Calculated properties

Q: What does MACE-MPA-0 (machine-learned potential) give for Y6ScGaN8 [P2/m] (+3% biaxial strain in the (001) plane)?
A: The cell volume per atom is 14.4 Å³ per atom.